crystal & symmetry & case & method & remark & result \\
\hline
reaction Ru(EtCp)(dmpd)* → Ru(dmpd)* + (EtCp)* on Ru(0001) precovered with 10.1 H per nm² & - & 1.59 nm² cell, dmpd: 2,4-dimethylpentadienyl & RPBE//rev-vdW-DF2 & the layer rearranges into a higher form than its reference, and a lower one may exist; the search may have missed a lower arrangement of the layer; DFT didn't follow the whole path; the saddle is mainly another motion than the bond's breaking; the reactant is unbound in this method, so this means little & forward barrier E$_a$,fwd, referenced to the adsorbed reactant 2.06 eV \\
a-InGaZnO$_4$ (6.9 OH/nm²) & - & N atom (bonded to 2 C and Zr; accepting an H bond from O) of intact adsorbed ZrCp(NMe2)3, adsorbate coverage of 0.86 per nm² & r2SCAN ΔSCF on r2SCAN+rVV10 geometries & its lab check passed, but had no case like this; one small patch, and a learned potential made the glass; the surface is metastable, as it has a lower form; at best metastable, as a reacted form is lower & N 1s BE (vs. E$_{vac}$ of the adsorbate-free surface, one-point calibration to experiment) 402.60 eV \\
oxidation of the SiGe model compound Si(GeH$_3$)F$_2$–H at the Si–H bond with HO$_2$⁻ in aqueous solution & - & reactants plus 3 explicit H2O, etchant conc. 1 M, multistep oxidative route & PBE0-D3(BJ)/SMD//B3LYP-D4 & this method missed its lab check; the change with temperature is unreliable & log₁₀(k$_{TST}$/s⁻¹) per bond (80 °C, [etchant] = 1 M) 4.9 \\
NiF⁺ formation from gas-phase NiFCl (e⁻ + NiFCl → NiF⁺ + Cl + 2e⁻) & - & - & CCSD(T)//ωB97X-D3(BJ) & not checked against measurements & 0 K thermochemical threshold energy 13.42 eV \\
surface-bound AlH$_2$I on aluminum-terminated θ-CuAl$_2$(001) & - & - & rev-vdW-DF2 & - & shortest interfacial Al–Cu bond, adsorbate Al to surface Cu 2.52 Å; shortest adsorbate-surface Al-Al bond length 2.65 Å; shortest interfacial H–Al bond, adsorbate H to surface Al 1.76 Å; shortest interfacial I–Al bond, adsorbate I to surface Al 2.88 Å; length of the longest Al-H bond within the adsorbed species 1.78 Å; adsorbate Al–I bond length 2.75 Å \\
B1 Sc3 Tl1 & Pm$\bar{3}$m & crystal structure from r2SCAN & PBEsol + Boltzmann transport with a constant mean free path & the same calculation in r2SCAN missed its lab check & normal Hall coefficient at 295 K (low field, negative for n-type conduction) 5.05 ×10⁻¹⁰ m³/C \\
gaseous Ni(allyl) & - & name: (allyl)nickel & binary-encounter-Bethe (BEB) theory on Hartree-Fock orbitals with an ωB97M-V threshold & not checked against measurements; its ionization threshold is unsure; Hartree-Fock's electronic state may differ from DFT's & total electron-impact ionization cross section Q$_{ion}$(50 eV) 9.79 Å²; total electron-impact ionization cross section Q$_{ion}$(70 eV) 10.3 Å²; total electron-impact ionization cross section Q$_{ion}$(100 eV) 10.0 Å²; total electron-impact ionization cross section Q$_{ion}$(200 eV) 8.20 Å²; total electron-impact ionization cross section Q$_{ion}$(500 eV) 5.08 Å²; total electron-impact ionization cross section Q$_{ion}$(1000 eV) 3.18 Å² \\
In-Ga-Zn oxide (amorphous, 1:1:2 metal atomic ratio) & - & Ga atom (bonded to 4 O; 3.82 Å from the defect) at interstitial H (charge +1; as a hydroxyl; nearest metals Zn at 2.3 Å, In at 2.5 Å, Zn at 2.6 Å, In at 2.7 Å and Zn at 3.2 Å) & r2SCAN meta-GGA & not checked against measurements; a learned potential made the glass; without the cell's charged background, about 0.2 eV higher per unit of positive charge; with the core hole its sign may differ & initial-state ΔBE(Ga 1s) vs. the Ga mean in the defect-free film 0.07 eV; initial-state chemical shift of the Ga 1s XPS binding energy from the same atom's defect-free value 0.03 eV \\
hydrogenated amorphous SiCN with 21 atomic percent hydrogen (simulated as Si$_{46}$N$_{32}$C$_{26}$H$_{28}$) & - & one NH3 molecule, at the migration bottleneck of one glass model, inside a ring with 11 Si, 5 C and 6 N members, centred 1.79 Å from the nearest atom before gas insertion, tightest contact 1.85 Å from guest H to host N & rev-vdW-DF2 on r2SCAN+rVV10 geometries & not checked against measurements; the glass is a bond-switching model; for the intact gas, which may also react with the glass; counted from a lower form of the glass & overall diffusion barrier along the optimal minimum-energy path (MEP) through the glass, referenced to the lowest-energy site 2.10 eV \\
the gas-phase dissociation AsH(vinyl) → As(vinyl) + H & - & - & B2GP-PLYP-D3(BJ)//ωB97X-D3(BJ) & not checked against measurements & D_0 2.84 eV \\
amorphous In-Ga-Zn oxide (In:Ga:Zn = 2:1:1) & - & O atom (bonded to 2 In and 1 Ga; 3.26 Å from the defect) at an O vacancy holding one H (charge +1; as H on metal; the missing O was bonded to 3 In and 1 Zn; nearest metals Zn at 1.9 Å, In at 2.1 Å, In at 2.5 Å, In at 2.6 Å and Zn at 3.5 Å) & HSE06 on r2SCAN geometries & such values missed their lab check; a learned potential made the glass & C_Q (e²qQ/h) of ¹⁷O 5.13 MHz \\
Cu(111) with adsorbed C$_2$F$_4$ and no other surface species or termination layer & - & molecular adsorbate, areal density 1.14 nm⁻² & r2SCAN+rVV10 & - & Q$_{Bader}$(adsorbate), net -0.78 e; ΔWF on adsorption 0.68 eV \\
distorted cubic TaN(100), bare, with adsorbed CF$_3$COOH & - & molecular adsorbate, areal density 0.65 nm⁻² & r2SCAN+rVV10 & the thin slab distorts; the surface is metastable, as it has a lower form & Q$_{Bader}$(adsorbate), net -1.25 e; ΔWF on adsorption 0.51 eV \\
hcp Co & P63/mmc & Ta on Co's site next to a vacancy of Co, in the lowest form on its migration path & DFT (PBEsol) & a rival form or path lies close; the same calculation in RPBE missed its lab check & defect relaxation volume 1.2 Å³ \\
clean (100)-oriented tungsten surface & - & one impact of a neutral 15 eV He atom, incident at 90° to the surface plane, undeflected path 1.81 Å from one W and 1.89 Å from a second, both in the topmost layer, target temperature 0 K, depth increasing inward from the highest host atom & r2SCAN molecular dynamics & one trajectory, not a mean & distance of the incident particle from the nearest target atom 301.3 fs into the simulation 1.66 Å \\
alpha-quartz silicon(IV) oxide & - & Na$_{i}$, net magnetization 1 μB (q = 0), 0 μB (q = -1), metastable geometry for q = -1 & HISS + one-dimensional multiphonon theory with HSE06 coupling & one charge is never the lowest (negative U); one vibration describes it poorly; near or past the s-wave limit, so it only shows fast capture; such values missed their lab check badly, and real capture can be far faster & direct non-radiative multiphonon capture cross-section for electrons at 300 K, defect initially in charge state 0 1.3e-14 cm² \\
monoclinic hafnium(IV) oxide & P2$_1$/c & As$_{O}$, Wyckoff position 4e, coordinated by 3 Hf and 1 O at an average distance of 2.19 Å & r2SCAN with HSE06 band edges & this method missed its lab check on levels & 0–0 transition energy for hole capture starting from charge state -1 3.44 eV; reorganization energy for hole capture by the q = -1 defect 0.99 eV; ⟨ħω⟩ (h⁺ capture, initial q = -1) 54 meV; lower bound on the HR factor for hole capture at charge -1 18.4; classical barrier height E$_b$ for nonradiative h⁺ capture at q = -1 1.51 eV; photoluminescence linewidth at 300 K for recombination of a valence-band hole with the defect in charge state -1 0.62 eV \\
the gas-phase reaction CrO2 → CrO + O & - & - & ωB97M-V//PBE0-D3(BJ) & not checked against measurements; unsure, as CCSD(T) disagrees & bond dissociation enthalpy (BDE) at 298 K 491.7 kJ mol⁻¹; reaction Gibbs energy, Δ$_r$G, at T = 298 K and p = 1 bar 453 kJ mol⁻¹; reaction Gibbs energy, Δ$_r$G, at T = 500 K and p = 1 bar 426 kJ mol⁻¹; reaction Gibbs energy, Δ$_r$G, at T = 700 K and p = 1 bar 399 kJ mol⁻¹ \\
Al at the coincidence interface of Ru(0001) with β-Si$_3$N$_4$(0001) & - & solute replacing the most compressed Ru atom, one per 1.58 nm², 25:3 surface-cell coincidence, 30° rotation, strain on Si$_3$N$_4$ 2.6% and 2.6% & r2SCAN meta-GGA & not checked against measurements; an idealized interface, with no sites tried inside the Si3N4 & impurity segregation energy with respect to the substitutional position in bulk Ru (negative = attractive) -0.35 eV \\
a Si dangling bond (backed by three Si) near the interface of HfO2/SiO2 on Si(001) & - & 0.4 Å into the Si from interface 1, the upper (001) face of Si against SiO2, total charge +1, reaction: Si-H → bare Si + H in a nearby bond & HISS + transition-state theory with a kT/h prefactor & one path at one site in one model; the products have a lower arrangement; the same calculation in HSE06 missed its lab check & zero-point-corrected log10 of the reverse reaction rate in s⁻¹ at 125 °C 3.8; zero-point-corrected log10 of the reverse reaction rate in s⁻¹ at 400 °C 7.7 \\
reaction Sc(Me-amd)3* → Sc(CH3NC(CH3)NCH2)(Me-amd)2* + H* on Al/Sc-terminated Al3Sc(111) & - & Me-amd: N,N'-dimethylacetamidinate & optB88-vdW//rev-vdW-DF2 & this method puts whole depositions too far uphill & ΔE$_{rxn}$ (species adsorbed separately) -0.10 eV \\
gas-phase dissociation InF3(NHMe2)⁻ → InF3⁻ + HNMe2 & - & - & ωB97M-V//ωB97X-D3(BJ) & not checked against measurements & dissociation energy D_0 0.41 eV \\
monoclinic ZrO2 & P21/c & Cl on O's site, charge 0, spin 1/2, on the O site with 3 Zr at a mean 2.09 Å, about C1 symmetry, nucleus: Zr with 7 O at 2.03 to 2.32 Å, 4.02 Å from the atom with the most spin & PBEsol on HSE06 geometries & hardly checked against measurements for such a metal; much of the isotropic part may be the PAW potential's error; the isotropic part is numerically unsure by about 3 MHz; the orbital term is left out, and may be large; the isotropic part lacks core polarization & ⁹¹Zr isotropic hyperfine coupling constant 4.96 MHz \\
hydroxylated α-Al$_2$O$_3$(0001) slab bearing 15.3 bridging OH per square nanometer of surface & - & band of the O-H stretch of hydrogen-bonded OH bonded to two Al (one mode per cell) at the reacting site before the step O-H* + SiMe3Cl → O-SiMe3* + HCl, 1.4 nm² per periodic cell & r2SCAN+rVV10 & not checked against measurements & infrared intensity I$_⊥$ (per cell, field perpendicular to the surface plane) 0.3 km/mol \\